Calculated properties

Ag2PbTe3 in Cmc21 by PBEsol → formation enthalpy 0.01 eV atom⁻¹
ScAl3C3 in P63/mmc by r2SCAN → formation enthalpy -0.55 eV atom⁻¹
K4F3Br in Pmmm by SevenNet-l3i5 (machine-learned potential) → formation enthalpy -2.46 eV atom⁻¹
FePt2Ni in Pmmm, no. 47 by MS-B86bl → formation enthalpy -0.25 eV atom⁻¹
RbAg2AuS2 in C2/c, no. 15 by r2SCAN-L (remark: doubtful: it includes the strain energy of another functional's geometry) → formation enthalpy -0.51 eV atom⁻¹
La2TiN2Se2 in I4/mmm by HSE06 → formation enthalpy -1.97 eV atom⁻¹
Ti2Pt3 in Cmcm by r2SCAN → formation enthalpy -1.01 eV atom⁻¹
Ti3Ir in P4/mmm, no. 123 by HSE06 → formation enthalpy -0.56 eV atom⁻¹
Ti3GaN2 in P63/mmc by r2SCAN → formation enthalpy -1.53 eV atom⁻¹
Hf2TiCrN4 in Imma, no. 74, Imma order with 62% unlike pairs by r2SCAN → formation enthalpy -1.64 eV atom⁻¹
AlBiS in Cmc21, no. 36 by vdW-DF2 (remark: doubtful: it includes the strain energy of another functional's geometry) → formation enthalpy -0.78 eV atom⁻¹
Nb2CO2 in R-3m by r2SCAN+D3(BJ) → formation enthalpy -1.85 eV atom⁻¹
Fe2NiAlC in P4/mmm, no. 123 by PET-OMat-S (machine-learned potential) → formation enthalpy -0.20 eV atom⁻¹
Ni3CoPt4 in C2/m, no. 12 by r2SCAN (remark: doubtful: it includes the strain energy of another functional's geometry) → formation enthalpy -0.14 eV atom⁻¹
V3MoN2 in P3m1, no. 156 by PET-MAD-S 1.6 (machine-learned potential) → formation enthalpy -0.84 eV atom⁻¹
V3SiO in Cmcm, no. 63 by PBEsol → formation enthalpy -1.09 eV atom⁻¹
Ge2H12Al2N2 in P21/c, no. 14 by r2SCAN+rVV10 → formation enthalpy -0.12 eV atom⁻¹
Cu6AlSn in P-6m2, no. 187 by PBEsol → formation enthalpy -0.08 eV atom⁻¹
Hf2MoC2N in Imm2, no. 44 by PBEsol → formation enthalpy -0.94 eV atom⁻¹
TaRu7 in Fm-3m, no. 225 by PBEsol → formation enthalpy -0.03 eV atom⁻¹
Cu3Sn2Sb in P4/mmm, no. 123 by RPA@r2SCAN → formation enthalpy 0.22 eV atom⁻¹
PdNi3Ge2 in P4mm, no. 99 by PET-OMat-S (machine-learned potential) → formation enthalpy -0.34 eV atom⁻¹
TiVSn2S8 in P-3m1, no. 164 by r2SCAN+D3(BJ) (remark: doubtful: it includes the strain energy of another functional's geometry) → formation enthalpy -0.91 eV atom⁻¹
Ca2Al2Se5 in P-3m1, no. 164 by PBEsol+D3(BJ) → formation enthalpy -1.34 eV atom⁻¹